Task: estimate the PBE result for Hf$_{2}$Al$_{4}$C$_{5}$ [C2/m, #12].
Answer: lattice constant a 5.768 Å, lattice constant b 3.330 Å and lattice constant c 13.79 Å

Q: What does PBE+D3(BJ) give for phosphorus substituting for sulfur (P$_{S}$) (site 4 of 6) in Bi$_{2}$Sb$_{2}$S$_{3}$Se$_{3}$ [Pm, #6] (16.7% P substitution)?
A: The lattice constant a is 11.15 Å, the lattice constant b is 3.957 Å, the lattice constant c is 11.48 Å, the mean distance from the doped site to its 3 nearest neighbours is 2.670 Å and the change in volume per atom is -1.144 %.

Task: estimate the PBE+D3(BJ) result for MoSSe [P$\bar{1}$, #2].
Answer: lattice constant a 3.212 Å, lattice constant b 5.551 Å and lattice constant c 12.85 Å

Task: estimate the PBE result for Ge substituting for Al in HfNbAlC [P-3m1] (1 in 8).
Answer: lattice constant a 3.203 Å, lattice constant c 14.04 Å, mean distance from the doped site to its 12 nearest neighbours 3.054 Å and change in volume per atom -0.540 %

Q: What does PBEsol give for AlInS$_{3}$ [R3c, #161]?
A: The lattice constant a is 6.297 Å, the lattice constant c is 16.81 Å, the density is 4.106 g/cm³, the mean distance to the nearest neighbour is 2.421 Å and the shortest distance between two atoms is 2.395 Å.

Q: What does PBE give for ordered Ge$_{0.5}$Si$_{2.5}$N$_{4}$ [Pm, #6]?
A: The lattice constant a is 7.722 Å, the lattice constant b is 2.957 Å and the lattice constant c is 7.746 Å.

Task: estimate the PBEsol result for Y$_{5}$Gd [Amm2, #38].
Answer: lattice constant a 5.609 Å, lattice constant b 3.585 Å, lattice constant c 18.64 Å, density 5.333 g/cm³, mean distance to the nearest neighbour 3.483 Å and shortest distance between two atoms 3.481 Å

Q: What does PBEsol give for copper substituting for palladium (Cu$_{Pd}$) (site 2 of 2) in Pd$_{3}$Co$_{4}$ [C2/m, #12] (16.7% Cu substitution)?
A: The lattice constant a is 11.05 Å, the lattice constant b is 2.601 Å, the lattice constant c is 6.322 Å, the mean distance from the doped site to its 12 nearest neighbours is 2.614 Å and the change in volume per atom is -1.910 %.